{"compound": "Ag2CdSnS2Se2", "space_group": "Fmm2", "method": "PBEsol", "lowest q = 0 optical phonon frequency ν_opt (minus sign if imaginary) [cm^-1]": 28.37}
{"compound": "tetragonal AgBa2NPt", "space_group": "P4/mmm", "method": "SevenNet-0 (machine-learned potential)", "lowest q = 0 optical phonon frequency ν_opt (minus sign if imaginary) [cm^-1]": 44.18}
{"compound": "monoclinic CdMgS4Zn2", "space_group": "Cm", "system": "+1.6% biaxial strain in the (001) plane", "method": "r2SCAN", "lowest q = 0 optical phonon frequency ν_opt (minus sign if imaginary) [cm^-1]": 59.68, "ε_∞ (isotropic average)": 4.990, "mean long-wavelength refractive index": 2.234}
{"compound": "rhombohedral Se8Sn3Te", "space_group": "R-3m", "method": "HSE06+D3(BJ)", "lowest q = 0 optical phonon frequency ν_opt (minus sign if imaginary) [cm^-1]": 53.12}
{"compound": "TaNbMn", "space_group": "Imma", "system": "on the lattice of TaVMn", "method": "PET-OMat-S (machine-learned potential)", "lowest q = 0 optical phonon frequency ν_opt (minus sign if imaginary) [cm^-1]": 105.1}
{"compound": "trigonal CaIO6Tl", "space_group": "P312", "method": "PBEsol", "lowest q = 0 optical phonon frequency ν_opt (minus sign if imaginary) [cm^-1]": 51.28, "ε_∞ (isotropic average)": 4.037, "mean long-wavelength refractive index": 2.009}
{"compound": "KBiSn2O6", "space_group": "P4mm", "method": "PBEsol", "lowest q = 0 optical phonon frequency ν_opt (minus sign if imaginary) [cm^-1]": -78.04}
{"compound": "tetragonal Pd2ReTi3", "space_group": "P4/mmm", "system": "on the lattice of Ti3ReNi2", "method": "PBEsol", "lowest q = 0 optical phonon frequency ν_opt (minus sign if imaginary) [cm^-1]": 109.7}
{"compound": "trigonal LaPd2Sb2Sr", "space_group": "P-3m1", "method": "SevenNet-l3i5 (machine-learned potential)", "lowest q = 0 optical phonon frequency ν_opt (minus sign if imaginary) [cm^-1]": 44.37}
{"compound": "CuIn2AsSe2", "space_group": "I-4m2", "system": "+3% biaxial strain in the (001) plane", "method": "PBEsol", "lowest q = 0 optical phonon frequency ν_opt (minus sign if imaginary) [cm^-1]": 36.39}
{"compound": "trigonal HfSeTe", "space_group": "P-3m1", "method": "BEEF-vdW", "lowest q = 0 optical phonon frequency ν_opt (minus sign if imaginary) [cm^-1]": 11.52}
{"compound": "monoclinic Ta2TiW3", "space_group": "P2/m", "method": "MACE-MPA-0 (machine-learned potential)", "lowest q = 0 optical phonon frequency ν_opt (minus sign if imaginary) [cm^-1]": 92.09}